Calculated properties

MoRuScO₆ (P2₁/c) by DFT-r2SCAN (remark: the magnetic order is undecided) → magnetic moment per atom 0.11 μB/atom
Ni₂Cu₂O₅ (Pnnm) by r2SCAN+U → magnetic moment per atom 0.89 μB/atom
SnIrZr₂ (P1̄) by DFT-r2SCAN → magnetic moment per atom 0.00 μB/atom
ZrHfNi₂S₆ (P312) by DFT-r2SCAN → magnetic moment per atom 0.00 μB/atom